First-principles data

When La2FeAlO6 in I4/m (+3% (001) biaxial strain) is calculated with HSE (remark: not the ground state; doubtful: two programs disagree under PBEsol), the largest spin moment on one atom is 4.125 μB and the energy relative to the unstrained cell is 18.89 meV/atom. We ran GGA-PBEsol on PdAu3 in I4/mmm and found that its resistivity times mean free path, ρλ (in the basal plane) is 9.657 10⁻¹⁶ Ω m² and its resistivity times mean free path, ρλ (along c) is 9.914 10⁻¹⁶ Ω m². We ran HSE on LaAlTa2O8 in Imm2 and found that its mean electron effective mass is 1.21 electron masses. When SrZrPd2 in P4/mmm is calculated with GGA-PBEsol, the formation energy is -0.59 eV per atom.